Computed values

| compound | space group | case | method | remark | result |
|---|---|---|---|---|---|
| HfMoN2 | P-6m2 | - | PBE | - | electronic density of states near the Fermi level (within about 0.2 eV) 0.275 states/eV per atom; mean Fermi velocity ⟨vF⟩ 2.461 10⁵ m/s |
| Hf3Se4Te2 | P-3m1 | on the lattice of Pt3Se4Te2 | rev-vdW-DF2 | doubtful | electronic density of states near the Fermi level (within about 0.2 eV) 0.204 states/eV per atom |
| In | Im-3m | +2% uniaxial strain along [111] | revPBE+SOC | - | electronic density of states near the Fermi level (within about 0.2 eV) 0.470 states/eV per atom; mean Fermi velocity ⟨vF⟩ 14.45 10⁵ m/s |
| fluorite-type PtAl2 | - | - | r2SCAN | - | electronic density of states near the Fermi level (within about 0.2 eV) 0.373 states/eV per atom; mean Fermi velocity ⟨vF⟩ 10.42 10⁵ m/s; Hill-averaged shear modulus GH 44.60 GPa; polycrystalline Young's modulus (Hill) 121.1 GPa; single-crystal elastic constant C11 191.5 GPa; single-crystal elastic constant C12 117.2 GPa |
| ε-Fe | - | - | PBE | - | electronic density of states near the Fermi level (within about 0.2 eV) 1.261 states/eV per atom; mean Fermi velocity ⟨vF⟩ 3.598 10⁵ m/s |
| WSiC2 | P3m1, no. 156 | biaxially strained by +0.75% in the (0001) plane | LDA (VWN) | - | electronic density of states near the Fermi level (within about 0.2 eV) 0.259 states/eV per atom; mean Fermi velocity ⟨vF⟩ 4.634 10⁵ m/s |
| WPtS2Se2 | C2/m | - | rev-vdW-DF2 | - | electronic density of states near the Fermi level (within about 0.2 eV) 0.484 states/eV per atom |
| HfNb2CN2 | Imm2 | -1.2% uniaxial strain along [010] | PBE | - | electronic density of states near the Fermi level (within about 0.2 eV) 0.297 states/eV per atom |